Computed values

Task: estimate the DFT-r2SCAN result for an O atom (bonded to 1 In, 1 Ga and 1 Zn; 3.02 Å from the defect) at interstitial H (charge -1; as H on metal; nearest metals Zn at 1.7 Å, In at 1.9 Å, Ga at 2.9 Å, Zn at 3.4 Å and Zn at 3.5 Å) in amorphous In-Ga-Zn oxide (In:Ga:Zn = 1:1:2) (remark: such values missed their lab check; a learned potential made the glass; usually not the lowest form at this charge; the sign means little, as η is near 1).
Answer: nuclear quadrupole coupling constant C_Q of ¹⁷O 3.45 MHz and EFG asymmetry parameter η 0.91

Q: What does r²SCAN with semicore states give for an O atom (bonded to 1 In, 1 Ga and 2 Zn at 1.86 to 2.28 Å) in amorphous indium gallium zinc oxide with an atomic ratio of In:Ga:Zn = 1:1:4 (pristine structure from quench run 4) (remark: such values missed their lab check; a learned potential made the glass)?
A: The nuclear quadrupole coupling constant C_Q of ¹⁷O is -2.10 MHz.

Q: What does DFT-r2SCAN give for an O atom (bonded to 2 In and 2 Zn; 3.84 Å from the defect) at an O vacancy (charge 0; the missing O was bonded to 2 In, 1 Ga and 1 Zn; nearest metals Zn at 1.8 Å, Ga at 1.9 Å, In at 2.6 Å, In at 2.6 Å and Ga at 3.3 Å) in low-density amorphous InGaZnO4 (4.75 g/cm³) (remark: such values missed their lab check; a learned potential made the glass)?
A: The nuclear quadrupole coupling constant C_Q of ¹⁷O is 2.42 MHz and the EFG asymmetry parameter η is 0.62.

Q: What does LAK on r²SCAN geometries give for an O atom (bonded to 2 Ga and 1 Zn; 2.94 Å from the defect) at an O vacancy holding two H (charge +2; as one H on metal and a hydroxyl; the missing O was bonded to 1 Ga and 3 Zn; nearest metals Ga at 1.8 Å, Zn at 2.1 Å, Zn at 2.3 Å, Zn at 2.8 Å and Zn at 3.3 Å) in amorphous indium gallium zinc oxide with an atomic ratio of In:Ga:Zn = 1:3:6 (remark: such values missed their lab check; a learned potential made the glass; the structure isn't a minimum in HSE06)?
A: The nuclear quadrupole coupling constant C_Q of ¹⁷O is -4.58 MHz.